Computed values

We ran r2SCAN on ScCrRh2 in P4/mmm and found that its closest Cr–Rh contact distance is 2.70 Å and its closest Sc–Rh contact distance is 2.70 Å.
When RaPdF4 in Cmc21 is calculated with r2SCAN, the closest Pd–F contact distance is 2.13 Å and the closest Ra–F contact distance is 2.71 Å.